First-principles data

Within r2SCAN+rVV10, In4HfTe4 (R-3) is found to have a formation energy of -0.4 eV/atom.
CoRhTa (P6₃/mmc, no. 194) was studied in r²SCAN, where its formation energy equals -0.3 eV/atom.
Within r²SCAN, Ir5In2Sn5 (I4mm) is found to have a formation energy of -0.3 eV/atom.
Na3BiPu2Te6 (C2/m) was studied in r2SCAN+rVV10, where its formation energy equals -1.1 eV/atom.
AsBi₂Ca₂Sc₂ (I4/mmm, no. 139) was studied in r2SCAN+rVV10, where its formation energy equals -1.0 eV/atom.
Ag₂AuBa₆Ir (P2₁/c, no. 14) was studied in r²SCAN, where its formation energy equals -0.3 eV/atom.
LiSc2SnO (P4/mmm) was studied in r²SCAN, where its formation energy equals -1.7 eV/atom.
Within r²SCAN, NiPt₃ (Cmmm, no. 65) is found to have a formation energy of -0.1 eV/atom.
Within r²SCAN, AuGa₃Y₃ (C2/m, no. 12) is found to have a formation energy of -0.8 eV/atom.
Within r2SCAN+U, Ho₅O₁₂V₂ (P-1, no. 2) is found to have a formation energy of -3.6 eV/atom.
Within r²SCAN, GaPd₁₄Sc (P4/mmm, no. 123) is found to have a formation energy of -0.3 eV/atom.
Within r²SCAN, Co₂PdZr₅ (I4/mcm, no. 140) is found to have a formation energy of -0.3 eV/atom.
Within r2SCAN+U, Ba₂O₈V₃Y (Pmmm, no. 47) is found to have a formation energy of -2.9 eV/atom.
Hf₄MnNiP₂ (Pm, no. 6) was studied in r²SCAN, where its formation energy equals -0.9 eV/atom.
Within r²SCAN, CSiZr₃ (Cmcm, no. 63) is found to have a formation energy of -0.9 eV/atom.
As₄Mg₂Ra₃ (C2/m, no. 12) was studied in r2SCAN+rVV10, where its formation energy equals -1.1 eV/atom.